Compound & Symmetry & System & Functional & Result \\
\hline
bcc Li & - & +2.4% uniaxial strain along [001] & PET-OMAD-S (machine-learned potential) & E$_{strain}$ 0.049 meV atom⁻¹; longitudinal stress in uniaxial tension (+) or compression (−) 0.001 GPa \\
calcium molybdenum boride CaMoB$_{4}$ & #191 & - & r²SCAN & bulk resistivity × MFP, c direction 41.61 10⁻¹⁶ Ω m² \\
lutetium zirconium titanium phosphide LuZrTi$_{2}$P$_{2}$ & #107 & - & PBEsol & elastic stiffness constant C$_{33}$ 278.1 GPa; elastic stiffness constant C$_{44}$ 95.04 GPa; VRH Poisson's ratio 0.241; polycrystalline P-wave velocity 5.963 km/s; polycrystalline shear wave velocity 3.482 km/s; Debye characteristic temperature from elastic data 451.2 K \\
Ti-Co-Ag compound Ti$_{3}$Co$_{2}$Ag$_{3}$ & #189 & - & PET-OMat-S (machine-learned potential) & lowest ω$_{opt}$(Γ) (< 0 if imaginary) 47.41 cm^-1 \\
ordered La$_{3}$N$_{2}$Se$_{0.5}$S$_{0.5}$ & #12 & - & MACE-MPA-0 (machine-learned potential) & polycrystalline shear wave velocity 2.654 km/s; Debye characteristic temperature from elastic data 318.5 K \\
Pd-Au-Cu-Sn compound PdAuCuSn$_{2}$ & #156 & - & PBEsol & formation energy -0.23 eV per atom \\
titanium tantalum niobium carbide TiTaNb$_{2}$C$_{2}$ & #156 & - & mBEEF & density of states within about 0.2 eV of the Fermi energy 0.629 states/eV per atom \\
Al3PAs2 & Imm2 & -1.5% biaxial strain in the (001) plane & PBEsol & E$_{strain}$ 3.679 meV atom⁻¹; mean biaxial stress (tension positive) -1.784 GPa \\